Simulation summary

| crystal | symmetry | case | functional | a-axis lattice constant [Å] | b [Å] | c-axis lattice parameter [Å] | ρ$_{calc}$ [g/cm³] | smallest first-neighbour distance of lead [Å] | longest Pb bond length in the first coordination shell [Å] |
|---|---|---|---|---|---|---|---|---|---|
| Pb2 S1 Se2 Sn2 Te1 | Cm | +2% biaxial strain in the (001) plane | HSE | 14.72 | 4.410 | 7.389 | 6.783 | 2.897 | 3.353 |